First-principles data

According to HSEsol, a (100) slab of Ta$_2$Ge (Pnma, No. 62) (13.6 Å film) has an electronic density of states near the Fermi level (within about 0.2 eV) of 0.357 states/eV per atom.
At the r2SCAN meta-GGA level, Pt incorporated on the Ni sublattice in MoNi$_2$ (P6/mmm, No. 191) (1 in 24) shows an electronic density of states near the Fermi level (within about 0.4 eV) of 1.054 states/eV per atom.
According to r2SCAN meta-GGA, P incorporated on the N sublattice in FeN$_2$ (Pnnm, No. 58) (1 in 16) (remark: doubtful: it relaxed to a cell whose proportions differ from the given one's by over 8%) has an electronic density of states near the Fermi level (within about 0.4 eV) of 0.361 states/eV per atom, a spin polarization near the Fermi level of -33.34 %, a total spin moment per cell of 13.35 μB and a largest local spin magnetic moment μ$_{spin}$ of 1.974 μB.
At the SevenNet-l3i5 (machine-learned potential) level, Mg2Zn3S2Te3 (R3m) shows an atomic volume of 27.3 Å^3/atom.